SiH2(NEt2)2 adsorbed on Mo(110), with half a layer of O in threefold hollows (2×1) (coverage 0.55 per nm², reacted: split into SiC8H21N2 (on O) and H (on Mo), 1 Si-H bond opened) was studied in r²SCAN+rVV10 (remark: not checked against measurements; other products may be lower), where its ΔE_ads, reactive, from the gas phase (exothermic < 0) equals -2.46 eV. SiCl4 on clean Si0.5Ge0.5(100)-p(2×2) with buckled dimers (coverage 0.82 per nm², reacted: split into SiCl3 (on Ge) and Cl (on Si), 1 Si-Cl bond opened) was studied in rev-vdW-DF2//r²SCAN+rVV10 (remark: the same calculation in r2SCAN+rVV10 missed its lab check; one random arrangement of the alloy; other products may be lower), where its ΔE_ads, reactive, from the gas phase (exothermic < 0) equals -1.97 eV. Zr(NEtMe)4 adsorbed on hydroxylated anatase TiO2(001), with 4.7 terminal OH per nm² (coverage 0.39 per nm², reacted: ZrC12H34N4 (with H2 from the surface, on O)) was studied in rev-vdW-DF2//r²SCAN+rVV10 (remark: not checked against measurements; the real surface's reconstruction is left out; other products may be lower), where its ΔE_ads, reactive, from the gas phase (exothermic < 0) equals -2.97 eV. Within rev-vdW-DF2, ZnEt2 adsorbed on bare β-Mo2N(001) (coverage 0.69 per nm², reacted: split into Zn (on Mo) and 2 × C2H5 (on Mo), 2 Zn-C bonds opened) (remark: the same calculation in r2SCAN+rVV10 missed its lab check; the surface is metastable, as it has a lower form; other products may be lower) is found to have a ΔE_ads, reactive, from the gas phase (exothermic < 0) of -2.27 eV. H2O on the bare surface of amorphous InGaZnO4 (coverage 0.86 per nm², reacted: split into OH (on Ga and In) and H (on O), 1 O-H bond opened) was studied in rev-vdW-DF2//r²SCAN+rVV10 (remark: not checked against measurements; one small patch, and a learned potential made the glass; other products may be lower), where its ΔE_ads, reactive, from the gas phase (exothermic < 0) equals -1.12 eV. adsorbed F2 on amorphous SiO2 at an OH coverage of 4.1 groups per nm² (coverage 0.69 per nm², reacted: split into F (on Si) and OHF (with OH from the surface, unbound), 1 F-F bond opened) was studied in rev-vdW-DF2//r²SCAN+rVV10 (remark: the same calculation in r2SCAN+rVV10 missed its lab check; one small patch, and a learned potential made the glass; the surface is metastable, as it has a lower form; other products may be lower), where its ΔE_ads, reactive, from the gas phase (exothermic < 0) equals -1.95 eV. Within ωB97M-V//r²SCAN+rVV10, SiMe2Cl2 adsorbed on amorphous Al2O3 with 7.2 OH per nm² (coverage 0.90 per nm², reacted: split into SiC2H6Cl (on O) and Cl (unbound), 1 Si-Cl bond opened) (remark: not checked against measurements; one small patch, and a learned potential made the glass; the surface is metastable, as it has a lower form; other products may be lower) is found to have a ΔE_ads, reactive, from the gas phase (exothermic < 0) of -1.50 eV. Within rev-vdW-DF2, O3 adsorbed on bare Rh(111) (coverage 1.01 per nm², reacted: split into O (on Rh) and O2 (on Rh), 1 O-O bond opened) (remark: the same calculation in r2SCAN+rVV10 missed its lab check; other products may be lower) is found to have a ΔE_ads, reactive, from the gas phase (exothermic < 0) of -5.18 eV. Within RPBE-D3//r²SCAN+rVV10, SiMeCl3 adsorbed on bare Si(100), with buckled dimers (p(2×2)) (coverage 0.85 per nm², reacted: split into SiCH3Cl2 (on Si) and Cl (on Si), 1 Si-Cl bond opened) (remark: the same calculation in r2SCAN+rVV10 missed its lab check; other products may be lower) is found to have a ΔE_ads, reactive, from the gas phase (exothermic < 0) of -2.23 eV. hexafluoroacetylacetone (enol) adsorbed on amorphous HfO2 with 6.7 OH per nm² (coverage 0.84 per nm², reacted: split into C5HO2F6 (on Hf) and H (on O), 1 O-H bond opened) was studied in RPBE-D3//r²SCAN+rVV10 (remark: not checked against measurements; one small patch, and a learned potential made the glass; other products may be lower), where its ΔE_ads, reactive, from the gas phase (exothermic < 0) equals -1.32 eV. HexSH adsorbed on bare θ-TaN(0001), ending in Ta (coverage 1.12 per nm², reacted: split into C6H13S (on Ta) and H (on Ta), 1 S-H bond opened) was studied in rev-vdW-DF2 (remark: the same calculation in r2SCAN+rVV10 missed its lab check; the surface is metastable, as it has a lower form; other products may be lower), where its ΔE_ads, reactive, from the gas phase (exothermic < 0) equals -4.74 eV. ZnEt2 adsorbed on bare NiSi(010), in the setting Pnma, whose b is the shortest axis (coverage 0.44 per nm², reacted: split into ZnC2H5 (on Ni and Si) and C2H5 (on Si), 1 Zn-C bond opened) was studied in vdW-DF2 (remark: not checked against measurements; the thin slab distorts; the surface is metastable, as it has a lower form; other products may be lower), where its ΔE_ads, reactive, from the gas phase (exothermic < 0) equals -1.85 eV.